DFT results

At the r2SCAN level, cubic W [Im-3m] (under a constant hydrostatic tension of 2 GPa, in tension along [100], other stresses relaxed, stress and strain counted from the hydrostatic state) shows a minimum W–W distance at maximum stress among atoms that are neighbors in the unstrained crystal of 2.82 Å and a largest separation of initially neighboring tungsten atoms at the highest stress reached of 3.65 Å.